YNi2Ge [R-3m]
functional: GGA-PBEsol
bulk modulus: 112 GPa

YPd4Ag [F-43m]
functional: r²SCAN
lowest optical phonon at the zone centre (negative if imaginary): 55.80 cm⁻¹
electron-phonon coupling constant λ: 0.470
electrons' mean free path at 300 K: 4.507 nm